Calculated properties

Hf₀.₅Zr₀.₅O₂ in the tetragonal P42/nmc phase, epitaxial constraint: polar phase (101), biaxial strain -3%, orientation of lowest energy for this phase, 1 SQS, Hf₁₆Zr₁₆O₆₄ | r2SCAN+rVV10 | mean bond length at O sites 2.122 Å
the aqueous reaction H2O2 + Si(OH)3(SiH2PH2) → H2O + Si(OH)3(OSiH2PH2), undissociated molecules at 1 mol/L in pure water, no explicit solvent | ωB97M-V/SMD//B3LYP-D4 (remark: checked against only a few measurements) | free energy of reaction ΔG_r (T = 25 °C) -550.4 kJ mol⁻¹ | E_el(products) − E_el(reactants) -567.1 kJ mol⁻¹
GaN, complex formed by an iron-on-gallium substitution and an arsenic-on-nitrogen substitution, charge -1, spin 2, about C1 symmetry, nucleus: As with 3 Ga at 2.26 Å and 1 Fe at 2.31 Å, part of the defect, 2.31 Å from the atom with the most spin | PBEsol on HSE06 geometries | C_Q(⁷⁵As) -20.7 MHz | Voronoi spin population of the atom 0.087 electrons
hydroxylated α-Al2O3(0001), with 15.3 bridging OH per nm², band of the C-C stretch of CH bonded to two C and Ru (one mode per cell) at the reacting site after the step O-H* + RuCp2 → O-Ru(C5H5)* + CpH, 1.4 nm² cell | PBEsol (remark: not checked against measurements; the product may have lower forms; rough, from few k-points) | total in-plane IR intensity per cell (both components added) 7.9 km/mol
C₂H₄ adsorbed on Al/Cu-terminated η2-CuAl(001) (axes b < c < a) | RPBE//rev-vdW-DF2 (remark: the same calculation in rev-vdW-DF2 missed its lab check on binding energies) | harmonic Gibbs free energy of adsorption at 10 Pa and 200 °C 0.42 eV | harmonic Gibbs free energy of adsorption at 10 Pa and 300 °C 0.67 eV | harmonic Gibbs free energy of adsorption at 10 Pa and 400 °C 0.92 eV
WS2, recoiling S atom, 2H polytype, bonded to 3 W, 150-atom cell at 0 K, at r2SCAN+rVV10's lattice, kicked about 3° off [10-10], 65° from pointing at a bonded neighbour, on a line that passes 1.4 Å from the W atom 3.7 Å ahead | r2SCAN molecular dynamics (remark: not checked against measurements; may be off, as a trajectory didn't conserve energy well) | threshold displacement energy for any permanent damage 23.7 eV | displacement threshold energy E_d for creating a Frenkel pair of any atom 23.7 eV
bare Mo(110), band of the antisymmetric C-H stretch of CH3 bonded to C (one mode per cell) at the reacting site before the step Et* + H* → C2H6 (earlier: C2H6 dissociates at a bond to H), 1.1 nm² cell | rev-vdW-DF2 | mean length of the bonds involved in the stretch 1.100 Å
CuAu-I ordered GaInAs₂ (#115), complex formed by a zinc-on-gallium substitution and a sulfur-on-arsenic substitution, ordered alloy, ground-state structure in each charge state | DD-r2SCAN (remark: not checked against measurements) | relaxation volume ΔV_rel of the 0 charge state -4.6 Å3 | strain derivative of the formation energy in charge state 0 under tensile biaxial strain in the (001) plane 11 meV/% | minimum strain derivative of the defect formation energy over orientations, uniaxial tension along [100] of the tetragonal cell, charge state 0 1 meV/% | maximum strain derivative of the defect formation energy over orientations, uniaxial tension along [100] of the tetragonal cell, charge state 0 10 meV/%
Mo(N(CH3)2)4 adsorbed on Si-terminated tetragonal MoSi2(112) precovered with 1.2 N(CH3)2 per nm², surface cell area 1.65 nm² | rev-vdW-DF2 (remark: this method missed its lab check on clean surfaces) | adsorption energy ΔE_ads (exothermic negative) -3.20 eV
amorphous Y2Si2O7, one H2O molecule | transition-state theory on rev-vdW-DF2 on r2SCAN+rVV10 geometries (remark: not checked against measurements; a learned potential made the glass; may hold only below about 10^-6 Pa; for the intact gas, which may also react with the glass; uncertain by an order of magnitude or more; a real film may be far more permeable; in some cells the gas reacts beyond the saddle, or a lower path may be missing, or what the saddle joins is unconfirmed, or the barrier is only a lower bound for its path, or one of the path's saddles is unconfirmed, so the barrier may be too low, or the top is approximate, as no saddle converged) | median log10 gas permeability over 5 cells (mol·m⁻¹·s⁻¹·Pa⁻¹, dilute limit, 25 °C) -40.7
clean m-HfO₂(-111), Cl atom (in Cl2P; bonded to P, and to Hf of the surface; one of 2 alike) of reacted PCl3 (split into Cl2P (on Hf and O) and Cl (on Hf)), θ = 0.76 nm⁻² | r2SCAN ΔSCF on r2SCAN+rVV10 geometries (remark: its lab check passed, but had no case like this; other products may be lower) | binding energy E_b of the chlorine 2p3/2 level with respect to the vacuum level of the surface without adsorbates (calibrated to one measured line) 204.93 eV
amorphous In-Ga-O with In:Ga = 1:2, Ga atom (bonded to 4 O at 1.77 to 1.91 Å), undefected host, quenched structure no. 5 | r2SCAN (remark: such values missed their lab check; a learned potential made the glass) | ⁷¹Ga quadrupolar coupling constant C_Q 24.5 MHz | asymmetry η_Q of the quadrupole coupling tensor 0.38
amorphous-phase In₂O₃, one H2 molecule, lowest-energy site in one cell, centered 2.08 Å from the nearest atom of the pristine glass, shortest contact H–O 1.89 Å | rev-vdW-DF2 on r2SCAN+rVV10 geometries (remark: not checked against measurements; a learned potential made the glass; for the intact gas, which may also react with the glass) | energy of solution from the gas phase (negative if energetically favourable) 0.47 eV
β-Si₃N₄(0001) surface with 6.0 NH₂/nm² and 6.0 NH/nm², reaction N-SiH2(NHtBu)* + NH2 → N-SiH2(NH2)* + NHtBu (ligand's substitution by a radical; following N-H* + SiH2(NHtBu)2 → N-SiH2(NHtBu)* + tBuNH2; the grafted Si is bonded to one NH of the surface), 1.50 nm² surface cell | HSE06-D3(BJ)//r2SCAN+rVV10 with a CCSD(T) cluster correction (remark: not checked against measurements; a barrierless path may exist) | E_act, measured from the start of the reaction coordinate 0.21 eV | transition-state energy relative to the separated reactants 0.01 eV | energy barrier of the reverse surface reaction, from adsorbed products 0.55 eV | overall energy barrier including desorption (largest rise from any state to a later one) 0.37 eV
reaction TaCp(CO)2* → Ta(CO)2* + (Cp)* on N-terminated ε-TaN(10-11) | optB88-vdW//rev-vdW-DF2 (remark: the same calculation in rev-vdW-DF2 missed its lab check; a pose with a barely broken bond is lower; a much lower path may exist) | reaction barrier measured from the adsorbed reactant 1.08 eV
thermal ALD of Ru on Ru(10-15) from Ru(dmpd)2, then H2O, doses: 10 Pa for 2 s then 100 Pa for 10 s, with 5 s purges, dmpd: 2,4-dimethylpentadienyl | a mean-field microkinetic model on RPBE//rev-vdW-DF2 (worse than guessing on published processes) (remark: this model missed its lab check; every site acts as a step edge in the model; the precursor already loosens a ligand as it lands; the model has no sink for the precursor's carbon, so any that stays limits growth; no growth of Ru, with solid C favoured; that may be false, as this functional puts deposition too far uphill; not yet steady) | net areal density of Ru atoms added per cycle at 100 °C 0.0067 atoms/nm²
aqueous [Pb(C2H3O2)(OH)(H2O)], roughly seesaw, singlet, ligand bound by 2 carboxyl O; ligand, in any protonation state: acetate | ωB97M-V/SMD//B3LYP-D4 with 12 explicit outer waters | total IAO charge on the outer water molecules -0.21 e
addition MoO₂(acac)2(g) + NH₃(g) → Mo(NH₂O)(acac)2(OH)(g), acac: acetylacetonate | r2SCAN-D4//ωB97X-D3(BJ) (remark: not checked against measurements) | ΔH_rxn at 298 K 196.7 kJ mol⁻¹
α-cristobalite SiO₂(101) surface with 4.9 single silanol groups per nm², band of the bend of OH bonded to Si (the lower in wavenumber of 2 such; 2 modes per cell) at the reacting site before the step O-Ru(C5H5)* + HCOOH → O-Ru(O2CH)* + CpH (earlier: RuCp2 binds at O-H and loses Cp as CpH), cell area 1.6 nm² | PBEsol (remark: such values missed their lab check in r2SCAN+rVV10) | intensity-weighted ⟨ν̃_harm⟩ 990 1/cm
zircon-type HfSiO₄, complex formed by a missing hafnium atom and a fluorine-on-oxygen substitution, charge 0, spin 1/2, about C1 symmetry, nucleus: Hf with 8 O at 2.11 to 2.27 Å, 4.59 Å from the atom with the most spin | DD-PBE0 on HSE06 geometries (remark: this charge is never the stable one) | Voronoi spin population of the atom -0.001 electrons
amorphous In-Ga-Zn oxide (In:Ga:Zn = 2:1:2), Zn atom (neighbours O at 1.92, 1.97 and 2.14 Å; H at 1.61 Å; nearest metal Ga at 2.97 Å; 1.61 Å from the defect) at an O vacancy holding one H (charge -1; as H on metal; the missing O was bonded to 1 In, 1 Ga and 1 Zn; nearest metals Ga at 1.5 Å, Zn at 1.9 Å, In at 2.0 Å, Zn at 3.4 Å and Zn at 3.7 Å) | HSE06 on r2SCAN geometries (remark: such values missed their lab check; a learned potential made the glass; it may ionize in a larger cell; metals trap two of the electrons, and in HSE06 such forms are almost never as stable as charge +1) | C_Q(⁶⁷Zn) 28.7 MHz | asymmetry η_Q of the quadrupole coupling tensor 0.38
Si(100)-(2×1), with one OH and one H on each dimer, and every OH on the same side of the row, then modified (OH replaced by Cl: 0.8 per nm²), recoil ejection of SiCl from the surface, kick along the outward normal to the group SiCl as a whole, which has 3 Si-Si bonds to the surface and whose Si lies 2.10 Å below the highest atom, 1.18 nm² cell at 0 K | r2SCAN molecular dynamics (remark: not checked against measurements) | estimated outward kinetic energy of the ejected SiCl after a recoil of 10.16 eV 0.35 eV | estimated outward kinetic energy of the ejected SiCl after a recoil of 11.56 eV 2.45 eV
amorphous In-Zn-O with In:Zn = 2:1, In atom (bonded to 6 O; 2.76 Å from the defect) at interstitial H (charge +1; as a hydroxyl; nearest metals In at 2.7 Å, In at 2.8 Å, Zn at 2.8 Å, In at 2.9 Å and In at 3.1 Å) | HSE06 on r2SCAN geometries (remark: such values missed their lab check, which had only other elements; a learned potential made the glass) | ¹¹⁵In NQCC (C_Q) 124 MHz
AlN, tungsten-on-aluminum substitution, q = +2, S = 1/2, no electron-phonon scattering, orientational average | PBEsol (partly with r2SCAN force constants) + T-matrix and Boltzmann transport (remark: the same calculation in r2SCAN missed its lab check on dopants that give free carriers; the defect's scattering is probably a little low; leaves out scattering by the defect's spin or reorientation; from a small supercell, whose images affect the defect strongly; the force constants are rough; sensitive to a small gap between the defect's levels) | lattice thermal conductivity κ_L (300 K, 1e17 defects/cm³) 309 W m-1 K-1 | phonon thermal conductivity at room temperature and a defect density of 1 × 10¹⁸ cm⁻³ 286 W m-1 K-1 | κ_lat(300 K) at a defect concentration of 1×10¹⁹ cm⁻³ 210 W m-1 K-1 | lattice thermal conductivity at room temperature for a defect concentration of 1 × 10²⁰ cm⁻³ 85.6 W m-1 K-1
AlN in the flat-layer P6_3/mmc-type hexagonal structure (planarity imposed), with Mg on 16.7% and Zr on 16.7% of cation sites, epitaxial constraint: wurtzite-phase (0001), biaxial strain -3%, single quasirandom configuration, Al₃₂Mg₈Zr₈N₄₈ | r2SCAN+rVV10 | effective CN of Al 3.2 | mean bond length at Al sites 1.787 Å | effective CN of Mg 3.4 | mean bond length at Mg sites 1.930 Å | effective CN of Zr 3.9 | mean bond length at Zr sites 2.005 Å
4H-SiC (P63mc) doped with manganese to 1.3×10²¹ cm⁻³ (2.78% of the silicon sites), neutral impurity under periodic boundary conditions, cubic-like (k) site surrounded by 4 C, site-symmetry group 3m, cell held at the undoped r2SCAN lattice, without spin-orbit coupling | LAK on r2SCAN geometries (remark: not checked against measurements; another form is close in energy, and other methods may prefer it) | mean energy of the minority-spin Mn d level in the conduction band relative to the VBM 3.14 eV | minority-spin Mn d resonant band minimum in the conduction band relative to the VBM 2.78 eV | upper band edge of the Mn d level (minority spin) in the CB above the VB edge 3.52 eV | occupancy of the minority-spin Mn d level in the conduction band 0.0 % | Mn weight of the minority-spin Mn d level in the CB 75 %
ZrSiO₄ (#141), copper-on-silicon substitution | r2SCAN (remark: this charge state isn't settled) | Cu–O nearest-neighbour bond length for charge +1 1.77 Å | copper displacement from the lattice site in the +1 charge state 0.00 Å
monoclinic ZrO₂ (#14), complex formed by a nitrogen-on-oxygen substitution and a hafnium-on-zirconium substitution, charge +2, spin 1/2, on the O site with 3 Zr at a mean 2.09 Å, about C1 symmetry, nucleus: N with 1 O at 1.38 Å, 1 Zr at 2.16 Å and 1 Hf at 2.24 Å, part of the defect and with the most spin | PBEsol on HSE06 geometries | isotropic ¹⁴N hfcc 21.1 MHz | nitrogen-14 anisotropic hyperfine parameter (A∥ − a)/2 35.3 MHz | quadrupolar coupling constant C_Q for nitrogen-14 -6.31 MHz | Voronoi spin population of the atom 0.696 electrons
a-InGaZnO (In:Ga:Zn = 2:1:3), O atom (bonded to 1 In, 1 Ga and 2 Zn; 3.02 Å from the defect) at an O vacancy with two H 3.6 and 3.9 Å away (charge +2; as one H on metal and a hydroxyl; the missing O was bonded to 1 In and 3 Zn; the metals nearest to the vacant site are Zn at 1.7 Å, Zn at 2.2 Å, Zn at 2.2 Å, In at 2.5 Å and Zn at 3.0 Å) | LAK on r2SCAN geometries (remark: such values missed their lab check; a learned potential made the glass) | nuclear quadrupole coupling constant C_Q of ¹⁷O 3.83 MHz
product complex of the gas-phase protolysis Ti(N(CH3)2)2Cl2 + HCl → Ti(N(CH3)2)Cl3 + HN(CH3)2, S = 0 | ωB97M-V//ωB97X-D3(BJ) (remark: not checked against measurements) | enthalpy change from the free reactants at 298 K -122.6 kJ mol⁻¹
a-InGaZnO₄ (6.9 OH/nm²), band of the O-H stretch of weakly hydrogen-bonded OH bonded to two Zn (the lower in wavenumber of 2 such; one mode per cell) at the reacting site before the step O-MoO2Cl* + H2O → O-MoO2(OH)* + HCl (earlier: MoO2Cl2 binds at O-H and loses Cl as HCl), cell area 1.2 nm² | rev-vdW-DF2 (remark: such values missed their lab check in r2SCAN+rVV10; one small patch, and a learned potential made the glass) | harm. freq. 3297 1/cm
oxygen vacancy with incorporated hydrogen near the interface between amorphous Al₂O₃ and the amorphous SiO₂ beneath it, 5.2 Å into the a-Al₂O₃ from interface 1 | HSE06 (remark: one site in one model; not checked against measurements) | binding energy (positive if bound) relative to interstitial H 2.1 Å into the amorphous Al₂O₃, Fermi level at the CBM of amorphous Al₂O₃ -0.99 eV